Calculated properties

* Cd2SnGeO6 in R3: DFT-PBE volume 13 Å³/atom
* LiLaMgAs2 in Pmmm, at 5 GPa: AM05 (remark: doubtful) density of states within about 0.2 eV of the Fermi level 0.328 states/eV per atom